We ran MS-B86bl on CaSn2Sb [P4/mmm] (-1.5% biaxial strain in the (001) plane) and found that its volume is 26.7 Å³ per atom.
We ran HISS on SnNa2GeBr6 [R3] (remark: doubtful: the cell's symmetry or starting geometry may have kept it from a lower structure) and found that its lowest optical phonon at the zone centre (negative if imaginary) is -72.33 cm⁻¹.
We ran DFT (PBEsol) on zirconium tin oxide (ZrSnO4) [Cmmm] and found that its lowest optical phonon at the zone centre (negative if imaginary) is 118.3 cm⁻¹, its mean lattice thermal conductivity at 300 K is 27.20 W/(m K) and its mean lattice thermal conductivity at 300 K with a single isotope of each element is 27.94 W/(m K).
When V2Ag2MgBaO8 [P-3] is calculated with B1WC, the computed smallest direct gap is 4.379 eV.
We ran SevenNet-0+D3(BJ) (machine-learned potential) on Au2Al2Se3Te [C2] (remark: doubtful: it relaxed to a cell whose proportions differ from the given one's by over 8%) and found that its shear modulus (Hill average) is 12.99 GPa, its Young's modulus (Hill average) is 35.99 GPa, its Poisson's ratio (Hill average) is 0.385, its longitudinal speed of sound in a polycrystal is 3.147 km/s, its transverse speed of sound in a polycrystal is 1.360 km/s and its elastic Debye temperature is 158.6 K.
We ran GW (G0W0 from r2SCAN) on magnesium zirconium oxide (Mg2ZrO4) [C2/m] and found that its computed band gap is 6.12 eV.
We ran evGW0@PBEsol on sodium mercury selenide (Na2HgSe2) [I4/mmm] and found that its computed band gap is 2.70 eV.
We ran DFT (PBEsol) on Mg2Sc2Zr intermetallic [I4/mmm] and found that its lowest optical phonon at the zone centre (negative if imaginary) is 119.8 cm⁻¹, its resistivity from phonons at 300 K (in the basal plane) is 27.16 μΩ cm, its resistivity from phonons at 300 K (along c) is 78.18 μΩ cm, its electron-phonon coupling constant λ is 0.439 and its electrons' mean free path at 300 K is 5.677 nm.
When SnHf2SSe5 [Cm] (+1% uniaxial deformation along [010]) is calculated with HSE06+D3(BJ), the computed smallest direct gap is 0.829 eV, the energy relative to the unstrained cell is 0.818 meV/atom and the uniaxial stress, positive in tension is 1.081 GPa.
We ran OFR2 on lithium cobalt nickel germanide (LiCoNiGe) [F-43m] and found that its computed band gap is 0.00 eV.
We ran DFT (PBEsol) on VKBrCl5 [Imm2] (remark: doubtful: the cell and its end members may not have kept one structure) and found that its energy of mixing from KVCl6 and KVBr6 in the F-43m structure is -1.197 meV/atom.
When ScPtCuZn [I-4m2] (on the lattice of ScPtPdZn) is calculated with r2SCAN meta-GGA (remark: without LO-TO splitting), the highest zone-center phonon is 257 cm⁻¹.